When rhombohedral TiSi4C5 (space group R3m) is calculated with MACE-MPA-0 (machine-learned potential), the elastic modulus C44 is 91.45 GPa. We ran DFT-PBE on hexagonal Y2Ni12P7 (space group P-6) and found that its formation energy is -0.78 eV per atom.